rhombohedral Hf2W3Mn (space group R-3m) by DFT (PBEsol) -> density of states within about 0.2 eV of the Fermi level 0.568 states/eV per atom, shear modulus (Hill average) 90.64 GPa, Young's modulus (Hill average) 240.5 GPa, elastic constant C11 375.8 GPa, elastic constant C12 172.7 GPa, elastic constant C13 163.7 GPa